Computed values

compound	case	theory	remark	average ECN of In	mean In bond distance [Å]	⟨q_Bader⟩ of In [e]	In–In NN distance [Å]	minimum In–oxygen vacancy separation [Å]	bond-vector change averaged over bonds far from the dopants [Å]
m-HfO2 (-111) slab in vacuum (P21/c, 6 cation layers)	2 Hf replaced by In in the middle of the film, with 1 O vacancy, per 44 Å² cell, no adsorbates	r2SCAN+rVV10	not checked against measurements	5.85	2.156	1.96	4.16	2.15	0.03